Simulation summary

| Crystal | Space group | Method | Remark | Calculated band gap [eV] |
|---|---|---|---|---|
| KLi2AcSb2 | P-3m1 | r²SCAN+rVV10 | - | 1.02 |
| FeRhAu | Cmcm, #63 | HSE06 | - | 0.00 |
| B2 SmTl | - | r²SCAN | 4f levels left out | 0.00 |
| C25H20N2O8 | P1, #1 | HSE06 | - | 2.65 |
| LiNpBe2H8 | P-3m1, #164 | HSE06 | - | 2.53 |
| Hf3TaN2 | Cmcm, #63 | HSE06 | - | 0.00 |
| Mg8Sn3Ge | Pm-3m, #221 | r²SCAN | - | 0.36 |
| Au2B2Se3S | C2, #5 | HSE06 | - | 1.83 |
| Na3Cd3ReO8 | R-3m | HSE06 | - | 2.84 |
| RbHoSe4 | P4/nbm, #125 | HSE06 | 4f levels left out | 1.21 |
| AgHg2PO4 | Pbam, #55 | r²SCAN | - | 1.64 |
| Ca2ZnSn | Amm2, #38 | r²SCAN | - | 0.00 |
| Sc3Ir2Ga4 | C2/m, #12 | r²SCAN | - | 0.00 |
| Li3Tm3ZrS8 | R-3m, #166 | HSE06 | 4f levels left out | 2.51 |
| Fe2Ni8In | C2/m, #12 | r²SCAN | - | 0.00 |
| C12H26N2O10 | P-1, #2 | HSE06 | - | 6.50 |
| Sr(H2PO4)2 | P1, #1 | HSE06 | - | 7.61 |
| Rb2CuMgF6 | P4/mmm, #123 | HSE06 | - | 2.44 |
| AgBSe2 | P2_1, #4 | HSE06 | - | 1.52 |
| X2-Er2SiO5 | - | r²SCAN | 4f levels left out | 5.40 |
| Tl4NpSe4 | C2/m, #12 | HSE06 | - | 1.24 |
| KSrCoCl5 | C2/c, #15 | HSE06 | - | 4.76 |
| LaMg5Ge2 | Immm | r²SCAN | - | 0.00 |
| CsPbCo2Br8 | R-3, #148 | HSE06 | - | 0.28 |